Crystal, Symmetry, Functional, Theoretical band gap [eV], experiment
Rh2O3(II)-type Al2O3, -, DD-r²SCANH, 9.45, Al2O3 (phase not stated): band gap 8.7 eV
ZrNbN3, R3c, HSE06, 2.42, -
monoclinic CoGa2Se3, C2/m, r²SCAN+rVV10, 0.00, -
K2ZnSb2Te5, P21/m, HSEsol, 1.44, -